DFT results

[GGA-PBEsol] cubic In2CaLi (space group F-43m, No. 216): density of states N(E) averaged over approximately EF ± 0.2 eV = 0.550 states/eV per atom, mean Fermi speed = 5.865 10⁵ m/s